ωB97X-D3(BJ) gives the RuCl₄ + N₂H₄ → Ru(NH₂NH)Cl₃ + HCl TS (protolysis, gas phase) (reaction in the triplet state) a forming H–Cl bond length of 1.40 Å and a Mayer bond order (MBO) of the H–Cl bond being formed of 0.74. r2SCAN gives a regular hafnium–oxygen bond near the interface of HfO₂ on germanium(001) (1.8 Å into the amorphous HfO2 from interface 1, the upper (001) face of Ge against HfO2, total charge 0, reaction: among the atoms of Hf-O + H2O, a step that breaks Ge-Ge, O-Hf, O-Hf, Hf-O and O-H and forms Ge-O, Hf-O, Hf-O and O-H) (remark: one path at one site in one model; an end point may not be fully relaxed; the path dips below its start; not checked against measurements) an initial-state energy relative to the isolated neutral site and gas-phase H₂O of -0.67 eV.